Simulation summary

Formula; Symmetry; Method; Remark; V/N [Å³ per atom]
PoTe₃Cl₄; Cm, No. 8; LDA; doubtful: it relaxed to a cell whose proportions differ from the given one's by over 8%; 27.4